Computed values

Formula, Symmetry, System, Theory, Result, experimental value
Zn3S2Se, I-4m2, -, r²SCAN0, calculated smallest direct gap 3.954 eV, -
TlLi2PBr6, "R-3, rhombohedral", -, PBEsol, calculated smallest direct gap 2.054 eV, -
Al5P3BiSb, "R3m, rhombohedral", -, HISS, calculated smallest direct gap 0.896 eV, -
ordered Mg0.4Zn0.6Te, "I-4m2, tetragonal", uniaxial [110] strain of +0.75%, PBEsol, calculated smallest direct gap 1.459 eV, -
SrPb2S3, "P-3m1, trigonal", fixed Ba2SrS3 cell, PBEsol, calculated smallest direct gap 1.223 eV, -
Mg2SnPbS2Se2, Cm, -1% uniaxial strain along [001], WC, calculated smallest direct gap 1.320 eV, -
magnesium monoxide (MgO), "P3m1, trigonal", -, HSE06, calculated smallest direct gap 5.219 eV, "MgO (magnesia, Fm-3m): band gap = 7.8 eV"
ordered ZnSi0.5Ge0.5Se3, "R3, rhombohedral", "+1.5% [0001] uniaxial strain, lateral dimensions fixed", HSE06+D3(BJ), "calculated smallest direct gap 1.157 eV; energy relative to the unstrained cell 0.679 meV/atom; uniaxial stress, positive in tension 0.660 GPa", -
ZrBi2CaO6, "R3, rhombohedral", at 6 GPa, PBEsol, calculated smallest direct gap 3.177 eV, -
Pb2AcAgSe4, "I4/mmm, tetragonal", fixed NaAcPb2Se4 cell, r²SCAN+SOC, calculated smallest direct gap 0.301 eV, -
chalcopyrite cadmium germanium diphosphide, "I-42d, tetragonal", ε_biax = +1% in the (001) plane, r²SCAN, calculated smallest direct gap 1.169 eV, "CdGeP2 (chalcopyrite, I-42d): band gap = 1.8 eV (77 K, direct, band-band peak, E parallel to c, undoped, photoluminescence)"
sodium metagallate (NaGaO2), "I-42d, tetragonal", -, HSE06, calculated smallest direct gap 4.529 eV, -